| crystal | space group | case | functional | remark | result |
|---|---|---|---|---|---|
| B<sub>7</sub>P<sub>2</sub>As<sub>3</sub>Sb<sub>2</sub> | No. 160 | +3.6% (11-20) biaxial strain | CAM-B3LYP | - | calculated lowest direct band-gap energy E<sub>dir</sub> 4.481 eV; strain-induced change in total energy 39.32 meV per atom; avg. in-plane stress (+ = tension) 11.48 GPa |
| Be<sub>4</sub>HgS<sub>2</sub>Te<sub>3</sub> | No. 160 | - | HSE06 | - | calculated lowest direct band-gap energy E<sub>dir</sub> 0.545 eV |
| SnSi<sub>7</sub> | No. 38 | - | PBEsol | doubtful: the gap is so narrow that the bands may be crossed or inverted | calculated lowest direct band-gap energy E<sub>dir</sub> 0.227 eV |
| BaSrMgTe3 | #63 | with the lattice vectors of BaCaMgTe3 | HSE06 | - | calculated lowest direct band-gap energy E<sub>dir</sub> 2.291 eV |